Computed values

Q: What does r2SCAN+D3(BJ) give for 2H-SiC [P63mc] (started as wurtzite)?
A: The formation energy from the elements is -0.4 eV atom⁻¹.
When SiC (phase not stated) is measured, the formation enthalpy is -65.3 kJ/mol (298 K).

Task: estimate the DFT (r2SCAN) result for Ni2P [P-62m] (remark: doubtful: it includes the strain energy of another functional's geometry).
Answer: formation energy from the elements -0.5 eV atom⁻¹
In the lab, Ni2P (P-62m) shows a formation enthalpy of -44 kcal/mol (298 K).